Computed values

1. polar o-ZrO₂ with 6.25% of the cations replaced by Sc and 1.56% of the O sites left vacant as compensation, (001) film with ε_xx = ε_yy = +2% in the film plane, one Zr₃₀Sc₂O₆₃ SQS supercell, all polar units switched together via the tetragonal phase: r2SCAN+rVV10 (remark: the tetragonal structure is no minimum here, so the path may pass by others) average displacement of the anions with respect to the cations 0.497 Å, average dynamical charge per anion along the switching path -1.88 e